DFT results

DFT (r2SCAN) run on Cr1 Hg3 [I4/mmm, No. 139] (remark: not the ground state) finished: ΔHf = 0.20 eV atom⁻¹
hybrid DFT (HSE06) run on Ag1 Br5 Cl1 Cs2 Ge1 [I4mm, No. 107] finished: ΔHf = -1.19 eV atom⁻¹
r2SCAN+D3(BJ)-ATM run on Ga1 V2 [Cmcm, No. 63] (remark: doubtful: the cells may differ in a second way, such as a distortion that only some of them made, so their differences needn't come from the stated change) finished: ΔHf = -0.24 eV atom⁻¹
vdW-DF run on Ca2AlO4 [I4/mmm] (remark: doubtful: it includes the strain energy of another functional's geometry) finished: ΔHf = -3.00 eV atom⁻¹
DFT (LDA) run on C1 F1 I3 [Pnma, No. 62] (remark: doubtful: it includes the strain energy of another functional's geometry) finished: ΔHf = -0.32 eV atom⁻¹
DFT (PBEsol) run on Co1 Cu1 La2 Si4 [Amm2, No. 38] finished: ΔHf = -0.76 eV atom⁻¹
DFT (PBEsol) run on F4 O2 Rb2 Te1 [I4/m, No. 87] finished: ΔHf = -2.12 eV atom⁻¹
SCAN+rVV10 run on Ag1 Al2 Ni1 Pd2 [P3m1, No. 156] (remark: doubtful: it includes the strain energy of another functional's geometry) finished: ΔHf = -0.61 eV atom⁻¹